[r2SCAN+rVV10] initially pristine α-quartz SiO₂(0001) siloxane surface in which 7.0 oxygen atoms per nm² have each been exchanged for 2 F, lateral cell area of 1.44 nm² (remark: a rebuilt layer, which a real surface needn't reach; from a provisional projection): mean ICOHP for F-Si pairs where the added F binds to 1 Si = -9.20 eV, mean ICOBI per F–Si bond, added F with 1 Si neighbours = 0.69
[r2SCAN+rVV10] Si(110), H-capped at every top Si atom, with F in place of 4.8 H per nm², lateral cell area of 1.25 nm² (remark: from a provisional projection): mean ICOHP for F-Si pairs where the added F binds to 1 Si = -7.92 eV, mean ICOBI per F–Si bond, added F with 1 Si neighbours = 0.65